DFT results

formula  space group  system  functional  remark  energy relative to the I4mm ordering with 50% unlike pairs [meV per atom]
tetragonal V5W3Pd4  I4mm  I4mm order with 33% unlike pairs  r2SCAN+SOC  doubtful: it includes the strain energy of another functional's geometry  -33.60